Simulation summary

At the rev-vdW-DF2 level, Ti(CH3)2Cp2 adsorbed on Si/Ti-terminated Ti5Si3(0001) (remark: this method missed its lab check; the program warned about an electronic state) shows an adsorption energy E_ads (negative = bound) of -1.81 eV and a formation energy referenced to solid Ti and gas-phase CH4 and H2 of 9.64 eV.
According to HSE06 on r2SCAN+rVV10 geometries, polar orthorhombic (Pca21) HfO2 with Er on 6.25% of the cation sites and compensating vacancies on 1.56% of the O sites ((001) film at -2% biaxial strain, one quasi-random Hf30Er2O63 cell) (remark: not checked against measurements; 4f levels left out) has a theoretical energy band gap (counting any defect levels) of 4.90 eV.
At the r2SCAN+rVV10 level, hydroxylated monoclinic ZrO2(001) with 7.5×10¹⁴ bridging OH/cm², after adsorbing 7.5×10¹⁴ HCl/cm² (1.07 nm² surface cell) (remark: a rebuilt layer, which a real surface needn't reach; from a provisional projection) shows a mean ICOHP per Cl–Zr bond, added Cl with 1 Zr neighbours of -3.46 eV and an average Cl–Zr ICOBI of added Cl atoms coordinated to 1 Zr of 0.57.
At the r2SCAN ΔSCF on r2SCAN+rVV10 geometries level, an N atom (bonded to 2 C and Al, and to Ir of the surface; one of 2 alike) of intact adsorbed Al(NMe2)3 on clean Ir(111) surface (adsorbed at an areal density of 0.98/nm²) (remark: not checked against measurements) shows a core-level N 1s binding-energy shift (relative to N bonded to 2 C and Al in gaseous Al(NMe2)3, after adding the adsorbate-free surface's work function) of 0.40 eV, an initial-state part of the N 1s shift (relative to N bonded to 2 C and Al in gaseous Al(NMe2)3, after adding the adsorbate-free surface's work function) of 3.11 eV and a final-state (screening) part of the N 1s shift (relative to N bonded to 2 C and Al in gaseous Al(NMe2)3, after adding the adsorbate-free surface's work function) of -2.71 eV.
According to HSE06 on r2SCAN geometries, a single Ca impurity in phosphosilicate glass at 1 P : 8 Si (q = +1, E_F = E_g/2 above the VBM, average of the lowest-energy sites of all cells) (remark: not checked against measurements; the glass is a bond-switching model; charge or spin leaves the guest in some cells) has an insertion energy relative to an isolated Ca atom of -3.26 eV.
According to r2SCAN molecular dynamics, the recoil ejection of Cl from the surface of rearranged form of amorphous InGaZnO4 with OH, then modified (added HCl: 1.7 per nm²) (kick along the outward normal to the Cl atom, which has 1 Cl-Ga bond to the surface and is outermost, 1.16 nm² cell at 0 K) (remark: not checked against measurements; a learned potential made the glass; from the kinematics of one elastic head-on hit from behind, so not a sputtering threshold) has a minimum He projectile energy E_min for the threshold recoil of 14.2 eV, a minimum Ne projectile energy E_min for the threshold recoil of 5.61 eV, a minimum Ar projectile energy E_min for the threshold recoil of 5.20 eV, a minimum Kr projectile energy E_min for the threshold recoil of 6.20 eV, a minimum Xe projectile energy E_min for the threshold recoil of 7.74 eV and a threshold incident electron energy E_th for knock-on ejection of 77.8 keV.
According to r2SCAN+rVV10 with HSE06 band edges, substitutional iridium on the cadmium site (Ir_Cd) in wurtzite cadmium selenide (P63mc, no. 186) (Δμ_i = 0 for all elements, relative to the elemental phases) (remark: not checked against measurements) has a formation energy ΔE_f with the Fermi level at the center of the bandgap of 3.61 eV and a thermodynamically stable charge state at E_F = E_VBM + E_g/2 of 0.00 e.
At the r2SCAN+rVV10 level, a single Ag atom adsorbed on Ta(100) (remark: this method missed its lab check on barriers) shows a minimum activation energy for surface diffusion by hopping of 0.534 eV.
According to HISS, the complex formed by substitutional lithium on the gallium site and substitutional scandium on the gallium site (Li_Ga–Sc_Ga) in wurtzite gallium nitride (net magnetization 1 μB (q = -1), 0 μB (q = -2)) (remark: such values missed their lab check) has a free-to-bound emission linewidth at 0 K (electron capture in charge state -1) of 0.49 eV and an emission linewidth at 0 K for hole capture by the -2 charge state of 0.44 eV.
According to r2SCAN+rVV10//rev-vdW-DF2, the reaction Rh(hfac)* + H* → Rh* + Hhfac* on Rh(100) (Hhfac: hexafluoroacetylacetone (enol), hfac: hexafluoroacetylacetonate) (remark: the same calculation in rev-vdW-DF2 missed its lab check; a bond is so stretched that an adsorbate may be little more than its pieces) has an E_TS − E_IS, with the reactants adsorbed separately as the initial state of 1.31 eV.
At the r2SCAN with semicore states level, a Zn atom (bonded to 4 O at 1.99 to 2.05 Å) in amorphous In-Zn mixed oxide with a molar In-to-Zn ratio of 1:1 (melt-quench model no. 7, without defects) (remark: such values missed their lab check; a learned potential made the glass) shows an electric quadrupole interaction constant C_Q(⁶⁷Zn) of -17.4 MHz.
At the r2SCAN on PBEsol geometries level, randomly placed Pt atoms on Ni sites in NiSi2 (Fm-3m) (12.1 per 100 lattice sites, or 36% of the Ni sites) shows an approximate relative contribution of nickel to the PDOS at E_F of 47 %, an approximate relative contribution of silicon to the PDOS at E_F of 38 % and an approximate relative contribution of platinum to the PDOS at E_F of 15 %.
At the HSE06 (partly with r2SCAN force constants) + T-matrix and Boltzmann transport level, interstitial arsenic (As_i) in 4H-silicon carbide (polytype 4H, q = 0, 1 unpaired electron(s), defect density 1×10^20 cm^-3) (remark: the same calculation in r2SCAN missed its lab check; leaves out scattering by the defect's spin or reorientation; from a small supercell, whose images affect the defect strongly) shows a phonon thermal conductivity normal to the c-axis at 300 K of 150 W m-1 K-1 and a lattice contribution to the thermal conductivity in the c direction at 300 K of 136 W m-1 K-1.
According to RPBE//r2SCAN+rVV10, the reaction Hf(HCOO)2* + F* + HCOOH(g) → Hf(HCOO)3* + HF(g) at the added Hf atom (originally bonded to 6 F) on HfF4(100) surface with one added formula unit of HfF4 (1.52 nm² surface cell) (remark: not checked against measurements) has a ΔE of ligand uptake of -0.06 eV.
According to GGA-PBEsol, a 3-atom Co cluster on α-cristobalite SiO2(101) with 2.4 OSiMe3 and 2.4 OH per nm² (lowest form found, unreacted with the surface) (remark: the same calculation in r2SCAN+rVV10 missed its lab check; may include a change of the surface itself; an atom lies within the surface; rests on an intact structure that is metastable against reacting with the surface) has a binding energy per atom relative to isolated adatoms (positive = bound) of 2.14 eV, an energy required to detach a single atom from the cluster onto the bare surface as an isolated adatom of 3.45 eV, an energy per atom above the bulk-metal reference of 2.99 eV and an E_bind per atom, free-atom reference (positive = stable) of 2.83 eV.
At the HSE level, the complex formed by substitutional silicon on the hafnium site and an oxygen interstitial (Si_Hf–O_i) in polar orthorhombic hafnium oxide (Pca21, no. 29) (charge -1, spin 1/2, about C1 symmetry, nucleus: O with 3 Hf at 2.03 to 2.14 Å, 4.55 Å from the atom with the most spin) (remark: this charge is never the stable one; the electron may be partly the host's own) shows an isotropic ¹⁷O HFCC of -4.43 MHz, an anisotropic ¹⁷O hyperfine coupling constant b (A∥ = a + 2b) of -3.05 MHz, a ¹⁷O NQCC of 1.84 MHz, a nuclear quadrupole coupling asymmetry η of 0.53, a Voronoi atomic spin population ρ of 0.016 electrons and a net s-electron spin within the atom's projector augmented-wave sphere of 0.001 electrons.